| compound | space group | system | theory | remark | result |
|---|---|---|---|---|---|
| interstitial H in amorphous In2O3 (in cells of 150 atoms) | - | mean over samples, EF = E_CBM, vs. ½H2 | HSE06 (relaxed in HSE06) | a learned potential made the glass; the activation energy is too high, to judge by measurements on In-Ga-Zn oxides | combined formation (lowest) and long-range migration energy, E_f + Eb, in the +1 charge state -0.34 eV |
| bare Ta(110) slab | - | N atom (in C2H5N; bonded to 2 C, and to 3 Ta of the surface) of reacted SiMe2(NMe2)2 (split into C4H12NSi (on Ta), C2H5N (on Ta) and H (on Ta)), adsorbed at an areal density of 0.81/nm² | RPBE ΔSCF on r2SCAN+rVV10 geometries | its lab check passed, but had no case like this; other products may be lower | EB(N 1s) (EF = 0, calibrated to one experimental line) 398.63 eV |
| the gas-phase protolysis PtF6 + CH3SH → Pt(CH3S)F5 + HF | - | - | ωB97M-V on a saddle from the learned potential OrbMol-v2 | not checked against measurements; DFT didn't confirm this saddle; strong spin-orbit coupling is left out | electronic energy of the transition state for step 1 of 2 with respect to the separated reactants, triplet pathway -201.9 kJ mol⁻¹ |
| outdiffusion of atomic hydrogen at the aluminum/ruthenium-terminated RuAl(110) surface | - | most weakly bound H of a 10.5 atoms/nm² adlayer (8 per cell), others left on the surface, from its most stable site ≤2.15 Å deep to the most stable surface site, no tunneling | rev-vdW-DF2 + harmonic transition-state theory | not checked against measurements | decadic logarithm of the 200 °C rate coefficient in s⁻¹ 13.0; decadic logarithm of the 300 °C rate coefficient in s⁻¹ 13.1; decadic logarithm of the 400 °C rate coefficient in s⁻¹ 13.1 |
| F-43m SiGe containing 3.7×10²⁰ cm⁻³ of Pb_Ge defects (1.56% of Ge sites) | - | periodically doped ordered alloy, neutral dopants in the -43m-symmetric configuration, cell held at the pristine r2SCAN size and shape | r2SCAN | not checked against measurements | average Pb nearest-neighbor distance 2.574 angstrom; deviation of the lead position from the ideal site 0.00 angstrom; mean NN distance dNN of the replaced atom (undoped host) 2.402 angstrom |
| exchange reaction GeH3CH2CH3(g) + Zn(C2H5)2(g) → GeH2(CH2CH3)2(g) + ZnH(C2H5)(g) | - | - | transition-state theory with Eckart tunneling on ωB97M-V//ωB97X-D3(BJ) | not checked against measurements | common logarithm of the limiting high-pressure reaction probability per collision at 100 °C -26.1; common logarithm of the limiting high-pressure reaction probability per collision at 200 °C -22.0; common logarithm of the limiting high-pressure reaction probability per collision at 300 °C -19.3; common logarithm of the limiting high-pressure reaction probability per collision at 400 °C -17.4 |
| silicon dangling bond with two Si neighbors and one O neighbor, near the interface of an Al2O3/SiO2 bilayer on Si(001) | - | 0.5 Å into the Si from interface 1, the upper (001) face of Si against SiO2, total charge 0, reaction: Si• + H2 → Si-H + H | LC-ωPBE | one path at one site in one model; the released atom ends up bonded, not free; the same calculation in HSE06 missed its lab check | forward reaction barrier 0.85 eV; backward barrier 0.68 eV; ΔE_rxn 0.17 eV |
| monoclinic ZrO2 | P21/c | N on O's site next to N on O's site, charge +3, spin 1/2, on the O site with 3 Zr at a mean 2.09 Å and the O site with 3 Zr at a mean 2.09 Å, about C1 symmetry, nucleus: Zr with 5 O at 2.01 to 2.13 Å and 2 N at 2.30 to 2.36 Å, 2.3 Å from the atom with the most spin | HSE06 | the isotropic part is numerically unsure by about 3 MHz; the isotropic part lacks core polarization | ⁹¹Zr principal hyperfine coupling constant of smallest magnitude 1.80 MHz; intermediate-magnitude principal value of the ⁹¹Zr hyperfine tensor 33.5 MHz; A(⁹¹Zr) principal value (largest in magnitude) 37.3 MHz |
| α-Al2O3 | R-3c | Mg on Al's site next to interstitial H, net spin 0 μB at charge 0 and 1 μB at charge -1, in a metastable form at charge 0 | r2SCAN | one charge is never the lowest (negative U); such values missed their lab check | reorganization energy in charge state 0, from the optimized geometry of charge state -1 3.83 eV |
| H-capped In0.5Ga0.5P(001)-(2×2) | - | band of the symmetric C-H stretch of CH3 bonded to Zn (one mode per cell) at the reacting site after the step Zn(CH3)2(g) + H* → ZnCH3* + CH4(g) (at a surface P atom; with one H on each dimer), in-plane cell area of 1.3 nm² | PBEsol | not checked against measurements; the product may have lower forms; rough, from few k-points | IR intensity per cell summed over both in-plane directions 1.0 km/mol |
| a-HfO2 (6.7 OH/nm²) | - | C atom (in C6H16HfN2; bonded to 2 H, N and C; one of 2 alike) of the adsorbed product of the step O-H* + O-Hf(NEtMe)3* → (O)2Hf(NEtMe)2* + HNEtMe (earlier: Hf(NEtMe)4 binds at O-H and loses NEtMe as HNEtMe), adsorbed at an areal density of 0.84/nm² | r2SCAN+rVV10 | one small patch, and a learned potential made the glass; the product may have lower forms | r(C-H) 1.10 angstrom; r(C-N) 1.46 angstrom; bonded C–C distance 1.53 angstrom; perpendicular height above the outermost heavy atom of the adsorbate-free substrate 2.4 angstrom |
| 4H-silicon carbide | P63mc | substitutional Ti impurity at the Si site complexed with antisite C on the Si sublattice, 4H polytype, charge -1, spin 1/2, on the quasi-cubic site of Si and the quasi-cubic site of Si, about C1 symmetry, nucleus: Si with 4 C at 1.83 to 1.90 Å, 3.03 Å from the atom with the most spin | HSE06 | the isotropic part lacks core polarization | ²⁹Si a_iso -41.6 MHz; anisotropic part b of the silicon-29 hyperfine interaction (where A∥ = a + 2b) -0.92 MHz |
| octafluorocyclobutane adsorbed on bare Cu(100) | - | associative (non-dissociative) adsorption at 0.99 nm⁻² | vdW-DF2 | the same calculation in r2SCAN+rVV10 missed its lab check | ΔE_ads (negative means binding) -0.30 eV |
| tungsten carbide | P-6m2 | Ar diffusing interstitially, Ar on the C site with that C atom displaced, slowest direction (nearly isotropic) | RPBE + harmonic transition-state theory on rescaled r2SCAN geometries and vibrations | not checked against measurements; the small cell strains the interstitial, raising its energy; the small cell strains the saddle, raising its energy; most of the impurity would be trapped at vacancies, so a measured diffusivity would be lower | log₁₀[D(100 °C)/(m² s⁻¹)] -44.0; log₁₀[D(400 °C)/(m² s⁻¹)] -27.4; log₁₀[D(800 °C)/(m² s⁻¹)] -19.8; apparent activation energy of the diffusion coefficient at 400 °C 2.74 eV; log10 of the diffusion pre-exponential factor D0 (m²/s) at 400 °C -6.9 |
| reaction MoH2Cp2* → MoH2(Cp)* + (Cp)* on Mo/N-terminated β-Mo2N(001) | - | - | harmonic transition-state theory on rev-vdW-DF2 | this method missed its lab check on barriers; an adsorbate's ring lies on the surface, and has nearly left its metal; it probably has a faster way to split | log10 of the forward rate coefficient in s⁻¹ at 200 °C 12.0; log10 of the forward rate coefficient in s⁻¹ at 300 °C 12.2; log10 of the forward rate coefficient in s⁻¹ at 400 °C 12.4 |
| single aluminum vacancy near the interface of fully strained Al0.25Ga0.75N on (0001)-oriented GaN | - | GaN (000-1) N-face against Al0.25Ga0.75N, interface 2, 6.1 Å into Al0.25Ga0.75N, site bonded to 4 N | HSE06 | one site in one model; a metastable level; the defect moves or rebonds away from this site; a broken-symmetry spin state; this method missed its lab check | defect transition level (+2/+1) above EV of GaN 0.99 eV; CTL (+2/+1) depth below the GaN CBM 2.22 eV; defect transition level (+2/+1) above EV of Al0.25Ga0.75N 1.26 eV; CTL (+2/+1) depth below the Al0.25Ga0.75N CBM 2.45 eV |
| wurtzite gallium nitride | P63mc | substitutional In impurity at the Ga site complexed with a substitutional F impurity at the N site, lowest-energy structure taken separately for each charge | r2SCAN | not checked against measurements | lowest principal elastic dipole moment at charge 0 (positive sign: defect expands the lattice) 7.2 eV; second-largest principal component of the elastic dipole tensor for charge state 0 (positive if the defect expands the lattice) 15.5 eV; P1 in the 0 charge state (elastic dipole principal values ordered P1 ≥ P2 ≥ P3, positive for dilatation of the crystal) 18.1 eV |
| amorphous In-Zn oxide (In:Zn = 1:1) | - | In atom (bonded to 5 O at 2.09 to 2.21 Å), defect-free, quenched sample 7 | r2SCAN with semicore states | such values missed their lab check, which had only other elements; a learned potential made the glass | indium-115 quadrupolar coupling C_Q -211 MHz |
| interstitial O in amorphous InGaZnO4 (cooled at 3 K/ps) | - | at a site where it rests at charge 0 as a peroxide ion, with O bonded to In at 2.19 Å, In at 2.22 Å, Zn at 2.26 Å, and O bonded to Ga at 2.10 Å, Zn at 2.11 Å | HSE06 (relaxed in HSE06) | a learned potential made the glass; not checked against measurements, and a related check on crystals missed; one site in one model | (0/-1) acceptor level below the conduction band 1.05 eV; (0/-1) acceptor level above the valence band 1.73 eV |
| cubic aluminum arsenide | - | H in an interstitial position complexed with a vacancy on the Al sublattice, defect charge 0, point group C3v | HSE06 at r2SCAN's lattice | the ground state's spin is unsure | bond length r(H–As) at the defect centre (64-site cell, one-point Brillouin-zone sampling) 1.513 angstrom |
| a-InZnO (In:Zn = 2:1) | - | In atom (with a share of the trapped electrons; neighbours O at 2.13, 2.15, 2.25 and 2.25 Å; nearest metal In at 2.81 Å; 1.94 Å from the defect) at an O vacancy holding one H (charge -1; as H on metal; the missing O was bonded to 3 In and 1 Zn; nearest metals In at 1.9 Å, In at 2.1 Å, In at 2.6 Å, Zn at 2.7 Å and In at 2.9 Å) | r2SCAN ΔSCF | not checked against measurements; a learned potential made the glass; it may ionize in a larger cell; metals trap two of the electrons, and in HSE06 such forms are almost never as stable as charge +1; without the cell's charged background, about 0.2 eV higher per unit of positive charge | In 3d core-level shift (CLS) from the mean In binding energy in the pristine film -0.22 eV |
| C DB with three Si nearest neighbours near the interface of SiO2/4H-SiC, polar faces | - | 0.8 Å into the 4H-SiC from interface 2, the C face, (000-1), of 4H-SiC against SiO2, total charge +1, reaction: among the atoms of C-H + H on an anion, a step that breaks O-H and forms C-H | HISS | one path at one site in one model; a more direct path may be much lower; the same calculation in HSE06 missed its lab check | backward barrier 0.57 eV |
| aqueous cleavage of the Si-H bond of Si-H on the dimer of a nine-atom cage cut from Si(100) and capped with H (a cluster model of silicon) by HF2⁻ with NH4⁺ | - | with 3 extra water molecules treated explicitly, 1 mol L⁻¹ preassembled etchant, via an associative pathway | ωB97M-V/C-PCM//B3LYP-D4 | this method missed its lab check | relative Gibbs energy of the pre-reactive complex (25 °C, separated reactants as zero) 35.8 kJ mol⁻¹; free energy ΔG of the reaction intermediate referenced to infinitely separated reactants (adduct, 25 °C) 71.9 kJ mol⁻¹; Gibbs free energy of TS2 (Si–H bond cleavage with H transfer) relative to the separated reactants at 25 °C 121.8 kJ mol⁻¹; relative free energy of the product complex (PC) at 25 °C, with the sum of the isolated reactants set to zero 5.3 kJ mol⁻¹ |
| Si–O bond-breaking reaction of SiF3-OAl(OH)2(H2O) (a molecular model of aluminum silicate) with HF and H3O⁺ acting together in water | - | with 3 extra water molecules treated explicitly, 1 mol L⁻¹ preassembled etchant, via an associative pathway | PBE0-D3(BJ)/SMD//B3LYP-D4 | this method missed its lab check; the metal has fewer neighbors than in many solids, so may react far more easily than its film; the metal may hold too few waters; forms with a further bridge, which can be much lower, were left out | Gibbs free energy barrier at 25 °C (largest rise from the reactants or any preceding minimum) 47.3 kJ mol⁻¹; decadic logarithm of the Eyring–Polanyi rate per bond in s⁻¹ at 25 °C with the pre-formed etchant complex at 1 mol dm⁻³ 4.5 |
| amorphous phase of In-Ga-Zn-O with 1:4:1 cation stoichiometry | - | O atom (bonded to 1 In and 2 Ga; 2.90 Å from the defect) at an O vacancy with one H 2.5 Å away (charge +1; as H on metal; the missing O was bonded to 3 Ga; the metals nearest to the vacant site are Ga at 1.8 Å, Ga at 2.2 Å, Ga at 2.3 Å, Zn at 2.8 Å and Ga at 3.1 Å) | r2SCAN | such values missed their lab check; a learned potential made the glass | ¹⁷O QCC (C_Q) -5.22 MHz; asymmetry ηQ of the quadrupole coupling tensor 0.82 |
| gaseous InCpMe2 | - | name: (cyclopentadienyl)dimethylindium | binary-encounter-Bethe (BEB) theory on G0W0 levels//ωB97X-D3(BJ) | not checked against measurements | electron collisional ionisation rate coefficient in a Maxwellian plasma with kT_e = 2 eV 1.1e-15 m³/s; electron collisional ionisation rate coefficient in a Maxwellian plasma with kT_e = 3 eV 7.1e-15 m³/s; electron collisional ionisation rate coefficient in a Maxwellian plasma with kT_e = 5 eV 3.9e-14 m³/s; electron collisional ionisation rate coefficient in a Maxwellian plasma with kT_e = 10 eV 1.8e-13 m³/s |
| amorphous Ga-Zn oxide (Ga:Zn = 2:1) | - | O atom (bonded to 2 Ga and 1 Zn at 1.83 to 1.96 Å), defect-free, quenched sample 5 | LAK on r2SCAN geometries | such values missed their lab check; a learned potential made the glass | ¹⁷O QCC (C_Q) 4.84 MHz |
| amorphous In-Ga-Zn oxide (In:Ga:Zn = 4:1:1) | - | O atom (bonded to 1 In and 3 Zn; 2.94 Å from the defect) at an O vacancy (charge +2; the missing O was bonded to 2 In and 1 Zn; nearest metals In at 2.3 Å, Zn at 2.4 Å, In at 2.6 Å, Zn at 2.9 Å and In at 3.1 Å) | LAK on r2SCAN geometries | such values missed their lab check; a learned potential made the glass | ¹⁷O QCC (C_Q) -0.81 MHz |
| ordered In0.75Al0.25As | P-43m | substitutional Li impurity at the Al site, chemically ordered alloy | r2SCAN+rVV10 with HSE06 band edges | a further charge may be stable | highest stable charge state -1 e; lowest stable defect charge state -2 e |
| defect complex V_O + 2 F near the heterointerface of an amorphous La2O3 film on amorphous HfO2 | - | in the amorphous HfO2, 0.5 Å away from interface 1 | r2SCAN | one site in one model; a lower structure may be missing; includes a wider rearrangement of the stack; its depth differs with its charge; not checked against measurements | E_bind(2 F) referenced to free atoms, positive for binding, q = +2 for both initial and final states 8.90 eV; total binding energy with respect to 2 isolated F atoms (positive = stable), Fermi level at the a-La2O3 valence band edge 9.20 eV |
| non-polar orthorhombic (Pbcn) HfO2 with In on 6.25% of the cation sites and compensating vacancies on 1.56% of the O sites | - | clamped to the polar phase's (001) plane at -2% biaxial strain, in its own lowest orientation, one quasi-random Hf30In2O63 cell | r2SCAN | not checked against measurements | pseudocubic short-axis length 4.939 angstrom; intermediate pseudo-cubic cell parameter 5.143 angstrom; longest pseudocubic lattice parameter 5.746 angstrom |
| PtSSe stacked AbC AcB on a SnS2 layer, its Se side down and S side up (Se-Pt-S) | - | sites labeled bottom to top, uppercase for anions and lowercase for cations, strained to the same lattice parameter | optB86b-vdW | not checked against measurements; sensitive to the choice of valence shells | vertical separation between the closest atomic planes of neighboring layers 2.985 angstrom |